crystal	system	method	remark	result
O at the Ru(0001)/β-Si₃N₄(0001) coincidence interface	substituting on the most compressed Ru site, one solute atom per 1.58 nm², matched at 25:3 surface cells, rotated by 30°, Si3N4 strained by 2.6% and 2.6%	DFT-r2SCAN	not checked against measurements; an idealized interface, with no sites tried inside the Si3N4	solute trapping energy relative to an interstitial site in bulk Ru, negative if trapped -0.94 eV
H solute at the (11-22)[1-100] symmetrical tilt grain boundary in hcp Ru	one solute atom per 0.95 nm²	DFT-PBEsol	the same calculation in r2SCAN missed its lab check	energy change on moving the solute from an interstitial site in bulk Ru to the most stable segregation site -0.13 eV
C segregant at the Ti-terminated Ru(0001)/TiN(111) coincidence interface	one solute atom per 1.01 nm², matched at 16:13 surface cells, rotated by 13.9°, TiN strained by 0.3% and 0.3%	DFT-PBEsol	not checked against measurements; an idealized interface, with no sites tried inside the TiN	energy change on moving the solute from an interstitial site in bulk Ru to the most stable segregation site -1.97 eV
O at the coincidence interface of Ru(0001) with N-terminated WC-type TaN(0001)	one solute atom per 1.01 nm², matched at 16:13 surface cells, rotated by 13.9°, TaN strained by 2.2% and 2.2%	DFT-PBEsol	not checked against measurements; an idealized interface, with no sites tried inside the TaN	energy change on moving the solute from an interstitial site in bulk Ru to the most stable segregation site -2.07 eV
O at the coincidence interface of Ru(0001) with bcc Ta(110)	one solute atom per 0.76 nm², matched at 6:5 surface cells, rotated by 19.5°, Ta strained by 0.2% and -1.8%	RPBE	not checked against measurements; an idealized interface, with no sites tried inside the Ta	energy change on moving the solute from an interstitial site in bulk Ru to the most stable segregation site -4.44 eV